compound  symmetry  theory  mean energy of a set of vacancies [eV]
Sn3Ni2Ho3  #63  r²SCAN  1.74